amorphous InGaZnO4 of low density (4.75 g/cm³), O atom (neighbours Ga at 1.88 Å (which has 4 O), Ga at 1.95 Å (4 O), Ga at 2.02 Å (4 O); 1.68 Å from the defect) at an O vacancy (charge +2; the missing O was bonded to 1 In and 2 Ga; nearest metals Ga at 1.9 Å, Ga at 2.0 Å, In at 2.4 Å, Ga at 3.3 Å and Ga at 3.5 Å), 1 eV broadening, energy scale calibrated to ZnO's measured peak; LAK with a full core hole on r2SCAN geometries (remark: such values missed their lab check; a learned potential made the glass); leading-edge position of the O K-edge XAS at σ_abs = 0.25 Mb 532.17 eV; O K-edge absorption centroid position in the 528–548 eV window 538.67 eV; E_peak (O K-edge XAS, peak 1 of 2) 534.8 eV; absorption peak position E_peak at the O K edge (peak 2 of 2) 542.4 eV
amorphous In-Ga-Zn-O (In:Ga:Zn = 4:1:1), O atom (neighbours Zn at 2.02 Å (which has 5 O), In at 2.15 Å (6 O), In at 2.17 Å (6 O), In at 2.20 Å (5 O)), defect-free melt-quenched model 4, after rearrangement to a lower-energy configuration, 1 eV broadening, energies calibrated against the measured peak of ZnO; r2SCAN with a full core hole (remark: such values missed their lab check; a learned potential made the glass); leading-edge position of the O K-edge XAS at σ_abs = 0.25 Mb 531.96 eV; O K-edge absorption centroid position in the 528–548 eV window 538.42 eV; E_peak (O K-edge XAS, peak 1 of 2) 534.9 eV; absorption peak position E_peak at the O K edge (peak 2 of 2) 537.1 eV
amorphous In-Ga-Zn-O (In:Ga:Zn = 3:1:2), O atom (of a hydroxyl; neighbours Zn at 1.94 Å (which has 4 O), In at 2.13 Å (6 O), In at 2.31 Å (5 O); H at 1.046 Å; 1.05 Å from the defect) at interstitial H (charge +1; as a hydroxyl; nearest metals Zn at 2.3 Å, Zn at 2.4 Å, In at 2.6 Å, In at 2.6 Å and In at 2.8 Å), 1 eV broadening, energies calibrated against the measured ZnO peak; LAK with a full core hole on r2SCAN geometries (remark: such values missed their lab check; a learned potential made the glass); leading-edge position of the O K-edge XAS at σ_abs = 0.25 Mb 533.40 eV; O K-edge absorption centroid position in the 528–548 eV window 539.73 eV; E_peak (O K-edge XAS, peak 1 of 2) 535.5 eV; absorption peak position E_peak at the O K edge (peak 2 of 2) 539.8 eV
amorphous In-Ga-Zn-O (In:Ga:Zn = 3:1:1), O atom (neighbours Ga at 1.81 Å (which has 5 O), In at 2.13 Å (6 O), In at 2.18 Å (6 O)), melt-quench model no. 1, without defects, 1 eV smearing, energy calibration from the experimental ZnO peak position; r2SCAN with half a core hole (remark: such values missed their lab check; a learned potential made the glass); leading-edge position of the O K-edge XAS at σ_abs = 0.25 Mb 532.35 eV; O K-edge absorption centroid position in the 528–548 eV window 538.47 eV; E_peak (O K-edge XAS, peak 1 of 3) 534.4 eV; absorption peak position E_peak at the O K edge (peak 2 of 3) 536.0 eV; hν at O K-edge XAS peak 3 of 3 538.1 eV
amorphous In-Ga-Zn-O (In:Ga:Zn = 1:1:4), O atom (neighbours Ga at 1.82 Å (which has 4 O), Zn at 1.95 Å (4 O), In at 2.16 Å (5 O)), melt-quench model no. 3, without defects, 1 eV smearing, energy calibration from the experimental ZnO peak position; LAK with a full core hole on r2SCAN geometries (remark: such values missed their lab check; a learned potential made the glass); leading-edge position of the O K-edge XAS at σ_abs = 0.25 Mb 531.84 eV; O K-edge absorption centroid position in the 528–548 eV window 538.42 eV; E_peak (O K-edge XAS, peak 1 of 4) 533.2 eV; absorption peak position E_peak at the O K edge (peak 2 of 4) 535.9 eV; hν at O K-edge XAS peak 3 of 4 542.9 eV; photon energy of the 4th of 4 absorption maxima at the oxygen K edge 545.9 eV
amorphous In-Ga-Zn-O (In:Ga:Zn = 5:1:6), O atom (of a hydroxyl; neighbours In at 2.15 Å (which has 5 O), In at 2.20 Å (6 O), Zn at 2.27 Å (5 O); H at 0.973 Å; 0.97 Å from the defect) at interstitial H (charge +1; as a hydroxyl; nearest metals Zn at 2.3 Å, In at 2.4 Å, In at 2.5 Å, Zn at 2.6 Å and In at 3.0 Å), 1 eV broadening, energies calibrated against the measured ZnO peak; r2SCAN with half a core hole (remark: such values missed their lab check; a learned potential made the glass); leading-edge position of the O K-edge XAS at σ_abs = 0.25 Mb 533.51 eV; O K-edge absorption centroid position in the 528–548 eV window 539.80 eV; E_peak (O K-edge XAS, peak 1 of 2) 537.1 eV; absorption peak position E_peak at the O K edge (peak 2 of 2) 539.4 eV